First-principles data

Compound & Symmetry & System & Functional & Remark & Average inverse relaxation time for phonon-defect scattering at 2 THz [ns⁻¹] & Average inverse relaxation time for phonon-defect scattering at 3 THz [ns⁻¹] & Average inverse relaxation time for phonon-defect scattering at 4 THz [ns⁻¹] & Average inverse relaxation time for phonon-defect scattering at 6 THz [ns⁻¹] & Average inverse relaxation time for phonon-defect scattering at 8 THz [ns⁻¹] & Average inverse relaxation time for phonon-defect scattering at 12 THz [ns⁻¹] \\
\hline
4H-silicon carbide & P6_3mc & Ni replacing C, 4H polytype, quasi-cubic (k) C site, charge +2, Ni relaxed off the site, like an interstitial beside a vacancy, no free-carrier scattering, 1e20 defects/cm³ & r2SCAN + T-matrix and Boltzmann transport & this method missed its lab check on dopants that give free carriers; the defect's scattering is probably a little low & 1.4 & 86 & 60 & 220 & 160 & 150 \\